DFT results

[rev-vdW-DF2] gaseous Mn2(C4H14NSi2)4 (C4H14NSi2 has SMILES C[SiH](C)[N-][SiH](C)C), from the crystal with space group P-1, 1 formula unit per primitive cell (remark: the crystal's bond lengths may be wrong, to judge by measurements): dipole moment μ = 0.00 D, mean distance between bonded manganese and nitrogen atoms = 2.038 angstrom, mean bridged Mn-Mn distance = 2.628 Å
[ωB97M(2) with measured sublimation enthalpies and rev-vdW-DF2's formation energy of the solid] reaction Ta((CH3)3CN)(N(CH3)2)3(g) + 9/2 [AlH(CH3)2]2(g) → Al3Ta(s) + 6 Al(CH3)3(g) + (CH3)3CNH2(g) + 3 CH3NCH2(g) + 5 H2(g) (remark: the same calculation in ωB97M-V missed its lab check): enthalpy of reaction at 298 K = 5.85 eV
[r2SCAN+rVV10] bare (111)-oriented copper surface, surface Cu atom (bonded to 9 Cu, and to Cl and Sn of the adsorbate; level with the adsorbate-free surface's top heavy atom) beside reacted SnCl4 (split into Cl2Sn (on Cu) and 2 × Cl (on Cu)), coverage = 1.14/nm2 (remark: other products may be lower): smallest bonded Cu–Cu distance = 2.47 angstrom, maximum Cu–Cu bond length = 2.55 angstrom, surface–adsorbate Cu–Cl bond length = 2.47 angstrom, surface–adsorbate Cu–Sn bond length = 2.75 angstrom
[HISS] baddeleyite-type hafnium oxide, titanium interstitial, total magnetic moment 0 μB for q = 0 and 1 μB for q = -1 (remark: the spin is unsure; a lower electronic state was found; such values missed their lab check): Franck–Condon energy EFC in final charge state 0, from the ground-state geometry of initial charge state -1 = 0.91 eV, Huang–Rhys S of the final charge state 0 after a vertical transition at the geometry of charge state -1 = 44, ħω_eff, charge state q = 0, along the 0/-1 configuration coordinate = 16 meV, ħω_eff, charge state q = -1, along the 0/-1 configuration coordinate = 23 meV
[LC-ωPBE-D3(BJ)/SMD//B3LYP-D4] Si–Ge oxidation by HO2⁻(aq) in SiGe modeled as the Si(GeH3)F2-GeH3 cluster, 3 extra explicit H2O, [etchant] = 1 M, multistep oxidation pathway (remark: this method missed its lab check; the change with temperature is unreliable; another path, with a much lower barrier, may be taken instead; ωB97M-V's barriers for Ge and SiGe are far above those from measured etch rates): log10 of the reaction rate per bond in 1/s from the Eyring equation at 80 °C with 1 M etchant = 6.4
[RPBE//rev-vdW-DF2] cyclo[C(C(CH3)2)CHCHC(CH3)(O)CHCH]_ad + O_ad → cyclo[C(C(CH2)(CH3))CHCHC(CH3)(O)CHCH]_ad + OH_ad on the (10-11) surface of Ru (remark: not checked against measurements): reaction energy with each species adsorbed separately = 0.21 eV
[ωB97M-V//ωB97X-D3(BJ)] gas-phase dissociation 1-C4F8⁺ → CF2CFCF2⁺ + CF3, parent molecule: octafluoro-1-butene (remark: not checked against measurements): energy of dissociation at 0 K = 1.25 eV
[optB88-vdW//rev-vdW-DF2] the reaction H2* + Cl* → HCl* + H* on Si-terminated MnP-type RhSi(011) (axes b < a < c) (remark: the same calculation in rev-vdW-DF2 missed its lab check): ΔE‡ from the separately adsorbed reactants = 1.09 eV
[r2SCAN on r2SCAN+rVV10 geometries] β-Si3N4(0001) surface with 6.0 NH2 and 6.0 NH groups per nm², surface N atom (bonded to 2 Si, and to Hf of the adsorbate; 1.4 Å below the adsorbate-free surface's top heavy atom) beside the adsorbed product of the step Hf-N-H* + Ti(NMe2)4 → Hf-N-Ti(NMe2)3* + HNMe2 (earlier: HfCl4 binds at N-H and loses Cl as HCl, then NH3 replaces the grafted group's Cl with NH2, releasing HCl (three times)), coverage = 0.67/nm2 (remark: the product may have lower forms): Bader atomic charge q(N) in the electronic ground state = -2.18 e, q_Bader(N) with the core hole (hole charge included) = -1.64 e
[ωB97M-V//ωB97X-D3(BJ)] gaseous SnMe3(OSiH3), name: trimethyl(siloxo)tin (remark: the ion is at best metastable): root-mean-square radius of the excess electron's orbital at the optimized anion geometry = 2.2 angstrom
[r²SCAN] F-for-O substitution in amorphous In-Zn oxide with 1 In to every 1 Zn, site: O, original coordination: 2 Zn (1.86, 1.88 Å) + 1 In (2.07 Å), Fermi level: CBM, reference states: ½F2 and ½O2 (remark: a learned potential made the glass; not checked against measurements; one site in one model): defect formation energy E^f[X^q] for q = +1 = -1.09 eV
[r2SCAN+rVV10//rev-vdW-DF2] atomic O adsorbed on Rh(211) precovered with 1.7 hfac per nm², 1.78 nm² cell, hfac: hexafluoroacetylacetonate (remark: the same calculation in rev-vdW-DF2 missed its lab check on clean surfaces; the search may have missed a lower arrangement of the layer; the slab's lower magnetic state isn't used): formation energy w.r.t. H2O(g) + H2(g) = 0.15 eV